Ta2ZrK3O9 (P-3m1, trigonal), neutral missing K atom (site 2 of 2), 45-atom simulation cell by DFT-PBEsol → DOS within ~0.4 eV of EF 0.447 states/eV per atom
Al9Ag2Ca3 (C2/m, monoclinic), Ge on the Al site (8-fold site), 1 in every 18 substituted by DFT (r2SCAN) → DOS within ~0.4 eV of EF 0.304 states/eV per atom
CuAu7Ag2 (Pm, monoclinic) by r2SCAN+SOC → DOS within ~0.4 eV of EF 0.269 states/eV per atom
NbCu6O8 (Fm-3m, cubic), neutral missing Cu atom, 30-atom simulation cell by TM → DOS within ~0.4 eV of EF 0.406 states/eV per atom